Task: estimate the r2SCAN meta-GGA result for Y4MgRuZn2 in R-3m, no. 166.
Answer: reflectance at a wavelength of 450 nm 52 %, reflectance at a wavelength of 550 nm 49 %, reflectance at a wavelength of 633 nm 49 % and reflectance at a wavelength of 650 nm 49 %

Task: estimate the r2SCAN meta-GGA result for RuInSn2 in Cmcm, no. 63.
Answer: reflectance at a wavelength of 450 nm 51 %, reflectance at a wavelength of 550 nm 51 %, reflectance at a wavelength of 633 nm 49 % and reflectance at a wavelength of 650 nm 49 %

Task: estimate the r2SCAN meta-GGA result for Th2AlH4 in I4/mcm.
Answer: reflectance at a wavelength of 450 nm 52 %, reflectance at a wavelength of 550 nm 59 %, reflectance at a wavelength of 633 nm 59 % and reflectance at a wavelength of 650 nm 59 %

Task: estimate the r2SCAN meta-GGA result for Y2FeNiC in P4/mmm.
Answer: reflectance at a wavelength of 450 nm 43 %, reflectance at a wavelength of 550 nm 49 %, reflectance at a wavelength of 633 nm 48 % and reflectance at a wavelength of 650 nm 48 %

Task: estimate the r2SCAN meta-GGA result for SrAuSn2 in Cmcm, no. 63.
Answer: reflectance at a wavelength of 450 nm 49 %, reflectance at a wavelength of 550 nm 44 %, reflectance at a wavelength of 633 nm 47 % and reflectance at a wavelength of 650 nm 48 %

Q: What does r2SCAN meta-GGA give for Sc4Ru5In in P4/mmm, no. 123?
A: The reflectance at a wavelength of 450 nm is 42 %, the reflectance at a wavelength of 550 nm is 38 %, the reflectance at a wavelength of 633 nm is 36 % and the reflectance at a wavelength of 650 nm is 40 %.

Q: What does r2SCAN meta-GGA give for La2Rh2Ag in P4/mbm, no. 127?
A: The reflectance at a wavelength of 450 nm is 53 %, the reflectance at a wavelength of 550 nm is 55 %, the reflectance at a wavelength of 633 nm is 57 % and the reflectance at a wavelength of 650 nm is 57 %.

Q: What does r2SCAN meta-GGA give for Zr3Zn5 in Amm2, no. 38?
A: The reflectance at a wavelength of 450 nm is 51 %, the reflectance at a wavelength of 550 nm is 52 %, the reflectance at a wavelength of 633 nm is 56 % and the reflectance at a wavelength of 650 nm is 57 %.